Calculated properties

Formula & Symmetry & Theory & Result \\
\hline
MgCd4Te5 & R3m & PBEsol+D3 & orientationally averaged effective hole mass (harmonic average) 0.197 m0 \\
Na$_3$Ba$_3$AsSb$_2$ & P-62m, no. 189 & WC & orientationally averaged effective hole mass (harmonic average) 0.234 m0 \\
K2Al2SeS3 & P1 & PBEsol & orientationally averaged effective hole mass (harmonic average) 1.511 m0; highest Gamma-point phonon wavenumber of the calculated cell 503.2 cm-1; median ħω of optical transitions 6.697 eV; energy relative to the composition-weighted average of KAlS$_2$ and KAlSe$_2$ in their C2/c forms 1.584 meV per atom \\
KBiSe2 & R3m & PBEsol & orientationally averaged effective hole mass (harmonic average) 1.187 m0 \\